| formula | system | functional | remark | result |
|---|---|---|---|---|
| amorphous Ga-Zn mixed oxide with a molar Ga-to-Zn ratio of 1:5 | Zn atom (bonded to 4 O; 3.43 Å from the defect) at an O vacancy holding one H (charge +1; as H on metal; the missing O was bonded to 4 Zn; nearest metals Zn at 1.8 Å, Zn at 1.9 Å, Zn at 2.6 Å, Zn at 2.7 Å and Zn at 3.1 Å) | LAK on r2SCAN geometries | such values missed their lab check; a learned potential made the glass | C_Q(⁶⁷Zn) -12.9 MHz |
| hydroxylated m-ZrO2(001), OH_br density = 7.5 nm⁻² (br = bridging) | reaction O-H* + Ta(NMe2)5 → O-Ta(NMe2)4* + HNMe2 (first ligand exchange), surface supercell of 1.07 nm² | ωB97M-V//r2SCAN+rVV10 | r2SCAN+rVV10 missed its lab check on barriers; crowded by its periodic images | transition-state energy relative to the adsorbed state 0.19 eV; relative energy of the transition state (zero = separated reactants) -1.12 eV; barrier for the back reaction of the adsorbed products 0.73 eV |
| clean Si(111)-(2×2) adatom–rest-atom surface | Cl atom (in Cl3Si; bonded to Si; one of 3 alike) of reacted SiCl4 (split into Cl3Si (on Si) and Cl (on Si)), 0.65 nm⁻² coverage | r2SCAN+rVV10 | the real surface's full reconstruction is left out; other products may be lower | d_Cl-Si 2.05 Å; perpendicular height above the outermost heavy atom of the adsorbate-free substrate 2.0 Å |
| amorphous In-Ga-Zn-O (In:Ga:Zn = 3:1:1) | In atom (bonded to 6 O at 2.07 to 2.34 Å), defect-free, melt-quenched sample 6 | LAK on r2SCAN geometries | such values missed their lab check, which had only other elements; a learned potential made the glass | ¹¹⁵In NMR quadrupolar coupling parameter C_Q -231 MHz |